| compound | symmetry | case | functional | remark | result |
|---|---|---|---|---|---|
| TaNb3Mo | P-1 | (010) slab, thickness t = 10.3 Å | r2SCAN+SOC | - | density of states within about 0.2 eV of the Fermi level 1.007 states/eV per atom |
| D024 TiPt3 | - | - | HSEsol | - | density of states within about 0.4 eV of the Fermi level 0.245 states/eV per atom |
| Sc2ZrS3 | P63/mmc | - | HISS | - | density of states within about 0.4 eV of the Fermi level 0.321 states/eV per atom |
| KEuSiS4 | P21/m | neutral sulfur vacancy (VS) (site 1 of 3), 28-site supercell | HSE06 | - | density of states within about 0.4 eV of the Fermi level 0.196 states/eV per atom; spin polarisation near the Fermi level 96.03 %; net spin moment of the cell 26 μB; largest spin moment on one atom 6.670 μB |
| La3AuS6 | P-1 | - | PBEsol | without LO-TO splitting | highest zone-center phonon frequency 342 cm⁻¹ |
| Hf3TaS2TeSe5 | Pm | - | LDA | - | theoretical band gap 0.00 eV |
| ZrMo3C2N2 | C2/m | (010) slab, thickness t = 5.9 Å | r2SCAN | - | mean distance to the nearest neighbour 2.034 Å; distance between the film's outermost nuclei 4.735 Å; shortest distance between two atoms 1.984 Å |
| NaSO2Br | P21/m | (010) slab, thickness t = 8.2 Å | r2SCAN | - | electron affinity 4.85 eV |
| La2Ru2GeSi | P4mm | neutral native ruthenium interstitial (Ru_i), 24-site supercell | HSE06 | - | density of states within about 0.4 eV of the Fermi level 0.480 states/eV per atom |
| Cd2HgS3 | P1 | copper dopant on a cadmium site (CuCd) (site 2 of 3), 1 out of 12 | DD-RSH-CAM | - | net spin moment of the cell 1 μB; largest spin moment on one atom 0.852 μB |
| Rh3In | P63/mmc | - | r2SCAN | - | formation energy -0.19 eV per atom |
| MnCr2Se4 | Fd-3m | neutral oxygen interstitial defect (O_i), vs. pure elements, 28 atoms/cell | MS0 | doubtful: it includes the strain energy of another functional's geometry | formation energy -0.54 eV |